Calculated properties

Task: estimate the M06-SX result for YSc2AlN4 (R-3m) (+1.6% biaxial strain in the (10-10) plane).
Answer: calculated band gap 1.47 eV

Task: estimate the DD-RSH-CAM result for BaCdAsH (P4/nmm, No. 129).
Answer: calculated band gap 1.45 eV

Q: What does CAM-B3LYP give for BaTa$_{2}$As$_{2}$O$_{11}$ (R$\bar{3}$m, No. 166)?
A: The calculated band gap is 7.60 eV.

Task: estimate the HSE12s+SOC result for AlGa$_{2}$B$_{2}$P$_{5}$ (R3m, No. 160) (pressure: 1.5 GPa).
Answer: calculated band gap 1.35 eV